## CaGa2As2 (R-3m, No. 166), (11-20) surface, 6.1 Å thick layer
DFT (PBE) results
mean distance to the closest neighbouring atom: 2.535 angstrom
film thickness t from the outermost nuclear positions: 4.276 angstrom
minimum interatomic distance: 2.374 angstrom